Within MACE-MPA-0 (machine-learned potential), Mg2NbO4 (Imma, #74) is found to have a volume of 11.7 Å³/atom.
Within PBEsol, TaVN2 (P-6, #174) is found to have a formation energy of -1.23 eV/atom.
Within PET-OMAD-S (machine-learned potential), SrCa2F6 (I4/mmm, #139) (+1.5% uniaxial strain along [100]) is found to have a volume of 14.2 Å³/atom.
beta-gallia (+3% uniaxial strain along [010]) was studied in GFN1-xTB (tight binding), where its energy relative to the unstrained cell equals 4.403 meV/atom and its uniaxial stress, positive in tension equals 4.074 GPa.